Simulation summary

SOGGA predicts that tetragonal Ba₄Sr₂ZrO₈ [I4/mmm, No. 139] has a direction-averaged optical dielectric constant of 3.924, a n∞ (orientational average) of 1.981 and a signed birefringence (nε − nω) of 0.004. r²SCAN+SOC predicts that monoclinic Hf₂ZrTi₃N₆ [C2/m, No. 12] (-1.6% uniaxial strain along [100]) has a volume per atom of 11 Å3/atom. HSE06 predicts that orthorhombic Hf₃BN₂ [Immm, No. 71] has a density of electronic states g(E) within roughly 0.2 eV on either side of the Fermi level of 0.179 states/eV per atom. PBEsol gives InAlGe2 [P4/mmm] a density of electronic states g(E) within roughly 0.2 eV on either side of the Fermi level of 0.411 states/eV per atom, an average vF of 10.32 10⁵ m/s, a direction-averaged Drude plasma frequency of 9.253 eV, an intraband plasma frequency ωp (E ∥ ab) of 10.20 eV, a ħω_p,c of 6.981 eV and a directionally averaged resistivity–mean free path product of 7.523 10⁻¹⁶ Ω m².